{"formula": "bare (001) surface of monoclinic HfO₂", "case": "N atom (bonded to N and O) of intact adsorbed N2O, θ = 0.95 nm⁻²", "xc": "HSE06 ΔSCF on r2SCAN+rVV10 geometries", "remark": "its lab check passed, but had no case like this; the surface is metastable, as it has a lower form; less sure, as electrons probably drifted into a level that the hole pulls down", "BE(N 1s) relative to E_vac of the surface prior to adsorption (single-line experimental calibration) [eV]": 407.35}
{"formula": "amorphous In-Ga-Zn oxide (In:Ga:Zn = 1:1:2)", "case": "In atom (with a share of the trapped electrons; neighbours O at 2.10, 2.21, 2.22 and 2.64 Å; nearest metal Zn at 2.60 Å; 1.75 Å from the defect) at an O vacancy with one H 3.1 Å away (charge -1; as H on metal; the missing O was bonded to 2 Ga and 1 Zn; the metals nearest to the vacant site are In at 1.8 Å, Zn at 2.1 Å, Ga at 2.7 Å, In at 3.0 Å and Ga at 3.1 Å)", "xc": "LAK on r2SCAN geometries", "remark": "such values missed their lab check, which had only other elements; a learned potential made the glass; it may ionize in a larger cell; metals trap two of the electrons, and in HSE06 such forms are almost never as stable as charge +1; the sign means little, as η is near 1", "¹¹⁵In quadrupolar coupling constant C_Q [MHz]": -314, "electric field gradient asymmetry parameter": 0.93}
{"formula": "Ni substitution for Si at the (131) TB of C54 TiSi₂", "case": "solute coverage of one atom per 0.73 nm², a < b < c setting", "xc": "r2SCAN", "remark": "not checked against measurements", "energy change on moving the solute from a substitutional site in bulk TiSi₂ to the most stable segregation site [eV]": -1.24}
{"formula": "vacancy-compensated Ga-doped Hf₀.₅Zr₀.₅O₂ (monoclinic, P21/c) with 12.5% Ga on cation sites and 3.12% vacancies on O sites", "case": "coherent with the (111) plane of the polar phase at 0% biaxial strain, in its own most stable orientation, one SQS supercell (Hf₁₄Zr₁₄Ga₄O₆₂)", "xc": "HSE06 on r2SCAN+rVV10 geometries", "remark": "not checked against measurements; the monoclinic phase is strongly distorted", "HOMO energy relative to the polar Pca2_1 film, anion-aligned [eV]": 0.04, "anion-aligned conduction band edge, with the polar Pca21 film's conduction band edge as zero [eV]": -0.08}
{"formula": "pristine AlN (10-10) facet", "case": "C atom (bonded to H and 2 C; 3.5 Å above the adsorbate-free surface's top heavy atom) of adsorbed Pt(MeCp)Me3 (with a ligand detached from its metal), θ = 1.08 nm⁻²", "xc": "r2SCAN ΔSCF on r2SCAN+rVV10 geometries", "remark": "not checked against measurements; partly dissociated, with a bond stretched by over 18%", "core-level C 1s binding-energy shift (relative to C bonded to H, 2 C and Pt in gaseous Pt(MeCp)Me3, 1.43, 1.43 and 2.33 Å from its heavy neighbours) [eV]": -0.93, "initial-state part of the C 1s shift (relative to C bonded to H, 2 C and Pt in gaseous Pt(MeCp)Me3, 1.43, 1.43 and 2.33 Å from its heavy neighbours) [eV]": 0.07, "final-state (screening) part of the C 1s shift (relative to C bonded to H, 2 C and Pt in gaseous Pt(MeCp)Me3, 1.43, 1.43 and 2.33 Å from its heavy neighbours) [eV]": -1.00}
{"formula": "single Cr adatom on Cl-terminated Si(111) (one Cl per surface Si atom)", "xc": "transition-state theory on HSE06//r2SCAN+rVV10 with r2SCAN+rVV10's prefactor", "remark": "the same calculation in r2SCAN+rVV10 missed its lab check on barriers; the adatom is metastable, as it's lower once it enters or rearranges the surface; the program warned about an electronic state", "adatom hop rate per path along the easy diffusion direction at 25 °C [s⁻¹]": 1.3e+11}
{"formula": "Si2N2O", "sg": "Cmc21", "case": "B on Si's site next to P on Si's site, in its lowest form at each charge", "xc": "HSE06", "remark": "not checked against measurements", "minimum principal component of the elastic dipole tensor for q = 0 (positive = expansive) [eV]": -12.2, "intermediate eigenvalue of the elastic dipole tensor in charge state 0 (positive for lattice expansion) [eV]": -8.3, "highest principal component of the elastic dipole tensor, P_max (charge state 0, positive for expansion of the host) [eV]": 2.4}
{"formula": "diffusion of the interstitial C along the (101)[010] symmetric tilt grain boundary in θ-CuAl2", "xc": "r2SCAN", "remark": "not checked against measurements; a lower structure of the clean boundary exists", "segregation energy relative to the same defect in bulk CuAl₂ (negative = favourable) [eV]": -0.64}
{"formula": "splitting of surface-bound SiCl₄ into adsorbed SiCl₃ and one chlorine adatom on the silicon-terminated (10-12) face of TaSi₂ precovered with 15.7 fluorine atoms per square nanometer", "case": "supercell area of 1.53 nm²", "xc": "harmonic transition-state theory on optB88-vdW//rev-vdW-DF2", "remark": "the same calculation in rev-vdW-DF2 missed its lab check on clean surfaces' barriers; the layer has a lower arrangement that the search missed; the barrier may be far too high, as the path may not begin at the reactant's lowest pose; the surface itself rearranges; counts from the reactant's rearranged layer; the top may be too high, as its layer is in a higher form than the reactant's; the search may have missed a lower arrangement of the layer; may include a further rebuilding of the surface; may be too fast, as any rise to the separated fragments isn't counted", "log10 γ (reaction probability per gas-phase collision with the surface, no blocking by the layer, 300 °C)": -17.8}
{"formula": "2H-MoS2", "sg": "P63/mmc", "case": "Nb on Mo's site next to P on S's site, 2H polytype, at the measured lattice, charge 0, atom: S with 2 Mo at 2.40 Å and 1 Nb at 2.45 Å, 2.5 Å from the defect", "xc": "HSE06 ΔSCF on r2SCAN geometries", "remark": "such values missed their lab check, which had only other elements", "S 2p core-electron binding energy shift (ΔCEBE) relative to the pristine lattice [eV]": -0.51}
{"formula": "single Mn atom adsorbed on Ta(100)", "xc": "RPBE", "remark": "the same calculation in r2SCAN+rVV10 missed its lab check on barriers; functionals disagree on its spin", "E_d (hopping, easiest direction) [eV]": 1.072}
{"formula": "monoclinic zirconia", "case": "La_Zr-V_O complex, charge -2, spin 1/2, on the O site with 3 Zr at a mean 2.09 Å, about C1 symmetry, nucleus: Zr with 7 O at 2.06 to 2.26 Å, 3.55 Å from the atom with the most spin", "xc": "DD-PBE0 on HSE06 geometries", "remark": "not checked against measurements", "⁹¹Zr quadrupole coupling constant C_Q [MHz]": -21.8}
{"formula": "alpha-cristobalite SiO₂ (101) surface, single silanol coverage 4.9 /nm²", "case": "reaction O-Cu(acac)* + HCOOH → O-Cu(O2CH)* + Hacac (co-reactant's ligand exchange; following O-H* + Cu(acac)2 → O-Cu(acac)* + Hacac; the grafted Cu is bonded to one O of the surface), 1.63 nm² supercell", "xc": "HSE06-D3(BJ)//r2SCAN+rVV10", "remark": "r2SCAN+rVV10 missed its lab check on barriers; a higher saddle may lie on the way", "activation energy from the adsorbed state [eV]": 1.08, "TS energy vs. separated reactants [eV]": 0.10, "barrier for the back reaction of the adsorbed products [eV]": 0.17, "overall reaction barrier, maximum energy rise from any state to a subsequent state, including product desorption [eV]": 1.99}
{"formula": "amorphous InGaZnO4 with 6.9 OH per nm²", "case": "Cl atom (in Cl2HHfO; bonded to Hf; accepting an H bond from O; one of 2 alike) of the adsorbed product of the step O-HfCl3* + H2O → O-HfCl2(OH)* + HCl (earlier: HfCl4 binds at O-H and loses Cl as HCl), coverage 0.86 per nm²", "xc": "r2SCAN ΔSCF on r2SCAN+rVV10 geometries", "remark": "not checked against measurements; one small patch, and a learned potential made the glass; the surface is metastable, as it has a lower form; the product may have lower forms", "Cl 2p3/2 binding energy shift relative to Cl bonded to Hf in gas-phase HfCl₄ [eV]": -3.56, "initial-state contribution to the Cl 2p3/2 core-level shift relative to Cl bonded to Hf in gas-phase HfCl₄ [eV]": -2.49, "final-state term of ΔBE(Cl 2p3/2) vs. gas-phase HfCl₄ (reference Cl bonded to Hf) [eV]": -1.07}
{"formula": "rock-salt magnesium oxide", "case": "Li_Mg-V_Mg complex, charge 0, spin 1/2, about C2v symmetry, nucleus: Mg with 6 O at 2.02 to 2.32 Å, 2.32 Å from the atom with the most spin, mean of 4 alike", "xc": "DD-PBE0 on HSE06 geometries", "remark": "the isotropic part lacks core polarization", "A_iso(²⁵Mg) [MHz]": 0.56, "²⁵Mg axial hyperfine parameter b (A∥ = a + 2b) [MHz]": -0.18}
{"formula": "amorphous oxide of In and Ga in the atomic ratio 1:1", "case": "O atom (bonded to 1 In and 2 Ga at 1.86 to 2.33 Å), non-defective cell, melt-quench realization 6", "xc": "LAK on r2SCAN geometries", "remark": "such values missed their lab check; a learned potential made the glass", "¹⁷O NMR quadrupolar coupling parameter C_Q [MHz]": 4.86}
{"formula": "(0001)-oriented wurtzite Al₀.₆₇Sc₀.₃₃N between short-circuited titanium-terminated TiN(111) electrodes", "case": "film 8 cation planes thick, ordered alloy, zigzag chains of the rarer cation, NaCl-structure TiN coherently strained to the film, abrupt single-domain model, Ta-substituted first metal plane of the top electrode, P toward the top interface", "xc": "r2SCAN+rVV10", "remark": "not checked against measurements; the electrode is strained by up to 5.6%", "shift in the top-interface electron SBH from the unmodified interface's [eV]": -0.23}
{"formula": "pristine Mo(110)", "case": "ordered monolayer of the phosphonic acid C11H26NO3P (R-PO(OH)2 → RPO3H* + ½ H2, R = 11-aminoundecyl), Γ = 4.09 molecules nm⁻², 2/cell", "xc": "optB88-vdW on rev-vdW-DF2 geometries", "remark": "not checked against measurements; noisy by about 0.05 eV", "surface work function prior to functionalisation [eV]": 4.85}
{"formula": "amorphous In-Ga-Zn oxide (In:Ga:Zn = 1:2:1)", "case": "Ga atom (bonded to 5 O; 3.97 Å from the defect) at interstitial H (charge +1; as a hydroxyl; nearest metals Ga at 2.4 Å, Ga at 2.4 Å, Zn at 2.6 Å, Zn at 2.7 Å and In at 2.8 Å)", "xc": "LAK on r2SCAN geometries", "remark": "such values missed their lab check; a learned potential made the glass", "⁷¹Ga quadrupolar coupling constant C_Q [MHz]": 16.6}
{"formula": "the aqueous cleavage of the Si-N bond of SiF3-NHSi(OH)3 (a cluster model of silicon nitride) by F⁻", "case": "3 further explicit waters, etchant at 1 mol/L, an alternative to the lowest path found, associative path", "xc": "ωB97M-V/SMD//B3LYP-D4", "remark": "this method missed its lab check; ωB97M-V's Si-N barriers are far below those from measured etch rates", "Gibbs free energy barrier at 25 °C (largest rise from the reactants or any preceding minimum) [kJ mol⁻¹]": 67.3}
{"formula": "corundum (alumina)", "case": "C_O-Mg_Al complex, charge +1, atom: C with 2 O at 1.55 to 1.59 Å, 2 Al at 2.02 to 2.06 Å and 1 Mg at 2.13 Å, part of the defect", "xc": "r2SCAN ΔSCF", "remark": "such values missed their lab check", "initial-state term of ΔE_B(C 1s) (reference: C on the Al site, defect charge +1) [eV]": -5.42}
{"formula": "the gas-phase dissociative ionization e⁻ + Ni(MeCp)F → NiF⁺ + MeCp + 2 e⁻", "xc": "CCSD(T)//ωB97X-D3(BJ)", "remark": "not checked against measurements", "thermochemical threshold at 0 K [eV]": 13.21}
{"formula": "amorphous Si3N4 with 4.3 NH2 and 4.3 NH per nm²", "case": "etch step (*N)2SiF2 + HF(g) + HF(g) → (*N)SiF3 + *NH + HF(g) (HF breaking the Si-N back bond, with a second HF as the proton's relay; once the site has reacted with 1 HF), at the Si that starts bonded to F at 1.59, F at 1.60, N at 1.71 and N at 1.73 Å, whose 1.71 Å bond breaks, 1.16 nm² cell", "xc": "transition-state theory on rev-vdW-DF2//r2SCAN+rVV10", "remark": "r2SCAN+rVV10 missed its lab check on barriers; a higher saddle may lie on the way; a proton is already shared or passed in the adsorbed state; its edge-sharing tetrahedra may be unusually reactive; one patch of a glass that a learned potential made; one site of one small amorphous model; the surface is metastable, as it has a lower form", "log10 of the rate constant in s⁻¹ for reaction from the adsorbed state at 25 °C": -6.1, "log10 of the rate constant in s⁻¹ for reaction from the adsorbed state at 250 °C": 1.9, "log10 of the rate constant in s⁻¹ for reaction from the adsorbed state at 600 °C": 6.2}
{"formula": "O-precovered Ru(0001) (0.25 ML, hcp sites, 2×2)", "case": "C atom (in C8H20N2Si; bonded to 3 H and C; C-C 1.52 Å) of reacted SiH2(NHtBu)2 (split into C8H20N2Si (on O and Ru) and 2 × H (on Ru)), θ = 0.57 nm⁻²", "xc": "RPBE ΔSCF on r2SCAN+rVV10 geometries", "remark": "its lab check passed, but had no case like this; other products may be lower", "C 1s core-level binding energy (CLBE, Fermi-level reference, aligned to one measured peak) [eV]": 284.32}